Simulation summary

RPBE//r2SCAN+rVV10 run on F-terminated Ge(100)-(2×1) (one F per dimer atom), etch step (*Ge)2(*GeF)GeF + H2O(g) → (*Ge)2(*GeF)Ge(OH) + HF(g) (H2O replacing F), 1.28 nm² supercell (remark: r2SCAN+rVV10 missed its lab check on barriers) finished: Ea (from the adsorbed state) = 0.71 eV, energy of the transition state with respect to the infinitely separated reactants = 0.53 eV, backward barrier from the surface-bound products = 0.42 eV, effective activation energy Ea,eff (largest rise from any state to any subsequent state, desorption included) = 0.71 eV
HSE06-D3(BJ)//r2SCAN+rVV10 run on α-cristobalite SiO2(101) with 4.9 single silanols per nm², reaction O-H* + Si(OMe)4 + H2O → O-Si(OMe)3* + MeOH + H2O (first ligand exchange), 1.63 nm² cell (remark: r2SCAN+rVV10 missed its lab check on barriers; the saddle covers only part of the step) finished: activation energy Ea measured from the adsorbed state = 1.29 eV, barrier height measured from the separated reactants = -0.60 eV, backward activation energy from the adsorbed product complex = 1.25 eV